| Compound | Symmetry | System | Method | Remark | Result | experiment |
|---|---|---|---|---|---|---|
| CdBe₄SSe₄ | I4̄m2 | - | evGW@r2SCAN | - | calculated minimum direct energy gap 3.732 eV | - |
| ZnSi | R3̄m | - | DFT (r2SCAN) | - | D(E) averaged from about 0.2 eV below to about 0.2 eV above EF 0.355 states/eV per atom; intraband plasma frequency ωp (isotropic average) 11.92 eV; ωp (basal plane) 12.11 eV; unscreened plasma frequency along c 11.53 eV; ρ0λ averaged over transport directions 5.316 10⁻¹⁶ Ω m²; basal-plane ρλ 5.144 10⁻¹⁶ Ω m² | - |
| FePd | I4₁/amd | - | OFR2 | - | D(E) averaged from about 0.2 eV below to about 0.2 eV above EF 0.927 states/eV per atom; average Fermi velocity 3.072 10⁵ m/s; spin polarization near the Fermi level -71.34 %; max. atomic spin moment ms 2.989 Bohr magnetons | FePd (CuAuI type, P4/mmm): ordered moment 2.85 μB (for Fe) |
| Pb₂CdSnTe₄ | P4mm | - | optB88-vdW | - | E_form -0.41 eV per atom | - |
| GaAl₂P₃ | Imm2 | uniaxial strain ∥ [100]: -2% | GFN1-xTB (tight binding) | - | E_strained − E_unstrained 2.850 meV/atom; σ (uniaxial, tension positive) -2.150 GPa | - |
| MgCd₃Zn₂Se₆ | P3m1 | - | PET-MAD-S 1.6 (machine-learned potential) | without LO-TO splitting | highest Γ-point phonon frequency 317 cm-1 | - |
| TiPtAuZn | I4̄m2 | - | HISS+SOC | - | calculated band gap 0.00 eV | - |
| InGaAl₂N₃P | Pm | - | DFT (PBEsol) | - | E_form -0.47 eV per atom | - |